Simulation summary

According to r²SCAN+rVV10, the reaction S-H* + TiCl4 → S-TiCl3* + HCl (first ligand exchange) on germanium (100)-(2×1) surface passivated with one SH and one H per dimer, SH groups in a line on one side of the dimer row (A = 1.28 nm² per surface cell) has a TS distance between the H and Cl atoms that become bonded of 1.42 Å, a TS distance between the Ti and S atoms that become bonded of 2.51 Å, a R(S-H) in the transition-state geometry, bond broken of 1.82 Å, a R(Ti-Cl) in the transition-state geometry, bond broken of 2.69 Å and a lower bound on ν_imag at the transition state of 104 1/cm. At the LDA on r²SCAN+rVV10 geometries level, a free-standing Hf0.5Zr0.5O2 slab (parent phase: polar orthorhombic Pca21, orientation: (100), cation layers: 6) (polar axis c, Hf and Zr in alternate planes, 1×2 cell, bare, doped with 1 Ta for Hf and 1 N for O per 51 Å² cell, dopants in the middle layers) (remark: not checked against measurements; the doped film is only metastable) shows an incorporation energy of Ta from monoclinic TaON, with monoclinic HfO2 as by-product of 0.620 eV per Ta. According to DD-r²SCAN, B on C's site next to Sn on C's site in C [Fd-3m] (in its lowest form at each charge) has a lowest eigenvalue of the elastic dipole tensor in charge state 0 (positive for lattice expansion) of 42.4 eV, an intermediate eigenvalue of the elastic dipole tensor in charge state 0 (positive for lattice expansion) of 55.9 eV and a largest principal value of the elastic dipole tensor in charge state 0 (positive for lattice expansion) of 55.9 eV. At the HSE06 level, oxygen vacancy near the interface of germanium (001) with HfO2 (0.4 Å into the amorphous HfO2 from interface 1, the upper (001) face of Ge against HfO2, at a site bonded to 2 Ge + 1 Hf) (remark: one site in one model; one charge is only metastable; this method missed its lab check; includes rebonding) shows a ΔQ = (Σ m_i ΔR_i²)^½ between charge states 0 and -2 of 26.2 amu^½ Å. According to rev-vdW-DF2, the band of the antisymmetric deformation of CH3 bonded to Al (4 modes per cell) at the reacting site before the step O-H* + O-AlMe2* → (O)2AlMe* + CH4 (earlier: AlMe3 monomer binds at O-H and loses Me as CH4) on amorphous InGaZnO4 with a surface OH density of 6.9 nm⁻² (in-plane cell area of 1.2 nm²) (remark: not checked against measurements; one small patch, and a learned potential made the glass) has an IR intensity per cell with the field normal to the surface of 2.4 km/mol. At the RPBE level, Ni4W [I4/m] (remark: not checked against measurements) shows a ρ₀λ product along a (constant mean free path approximation) of 15.0 ×10⁻¹⁶ Ω m², a ρ₀λ product along c (constant mean free path approximation) of 9.25 ×10⁻¹⁶ Ω m² and a (ρ₀λ)_avg, average over transport directions, constant mean free path of 12.4 ×10⁻¹⁶ Ω m². According to r²SCAN+rVV10, a rearranged variant of OH/a-Al2O3 after 0.9 Br-for-OH substitutions per nm² (surface area of 1.11 nm² per cell) (remark: a rebuilt layer, which a real surface needn't reach; from a provisional projection; one patch of a glass that a learned potential made) has a mean ICOHP for Br-Al pairs where the added Br binds to 1 Al of -6.98 eV and a mean Br-Al bond order (ICOBI) for added Br bonded to 1 Al of 0.91. According to DD-PBE0 on HSE06 geometries, a Sr_{Hf} center in o-HfO2 [Pca21] (charge -1, spin 1/2, about C1 symmetry, nucleus: Hf with 7 O at 2.01 to 2.32 Å, 2.08 Å from the atom with the most spin) (remark: this charge is never the stable one; the electron may be partly the host's own) has an atomic spin population (Voronoi partitioning) of -0.011 electrons. At the r²SCAN+rVV10 level, the reaction AlCl3 → AlCl2* + Cl* (dissociative adsorption) on adsorbate-free Pt(111) (A = 1.07 nm² per surface cell) (remark: not checked against measurements; its electronic state is in doubt) shows an adsorption energy of the reactant before it reacts (negative values mean binding) of -2.12 eV, a reaction energy relative to the separated reactants of -1.93 eV and a reaction energy ΔE, separated reactants → product, at the most favorable site found of -2.14 eV. At the RPBE//rev-vdW-DF2 level, CH3CH(CH3)OH(ads) → CH3CH(CH3)O(ads) + H(ads) on Mo(110) at a (CH3)3CN precoverage of 2.9 nm⁻² (in-plane cell area 1.75 nm²) (remark: the clean surface's cell may differ in width) shows a coverage-induced shift of the transition-state energy from its clean-surface value, both relative to the gas phase of 1.23 eV. At the r2SCAN level, F-43m InSb containing 4.5×10²⁰ cm⁻³ of Cd_In defects (3.12% of In sites) (non-SOC calculation, ordered array of charge-neutral dopants, undoped r2SCAN+rVV10 cell parameters) (remark: not checked against measurements) shows an ε_v − ε_F for the undoped host with a jellium background at matched hole concentration of 0.199 eV. According to r²SCAN+rVV10 + harmonic transition-state theory on rescaled r²SCAN geometries and vibrations, Ar_{i} migration in AlN2Ti [I41/amd] (resting configuration: Ar substituting for N, displaced N atom pushed off its site, minimum-diffusivity direction [001]) (remark: not checked against measurements; the small cell strains the interstitial, raising its energy; the small cell strains the saddle, raising its energy; most of the impurity would be trapped at vacancies, so a measured diffusivity would be lower) has a log₁₀ D (D in m²/s) at 100 °C of -40.7, a log₁₀ D (D in m²/s) at 400 °C of -25.4, a log₁₀ D (D in m²/s) at 800 °C of -18.4, a diffusion activation energy Q (from the slope of the Arrhenius plot at 400 °C) of 2.53 eV and a log₁₀ of the diffusivity prefactor in m²/s at 400 °C of -6.5.